WC predicts that tetragonal Li<sub>3</sub>PO<sub>4</sub> (space group I-42m) has a calculated E<sub>g</sub> of 6.0 eV. In experiments on Li3PO4 (γ, Pnma), the band gap is 8.0 eV (single crystal).
HSE predicts that trigonal Ni<sub>7</sub>PtSn<sub>8</sub> (space group P-3m1) has an incompressibility of 128 GPa.